With r2SCAN+D3(BJ)-ATM, we obtain for monoclinic Bi4O3S3 (space group C2) an electron effective mass m* of 0.32 m_e.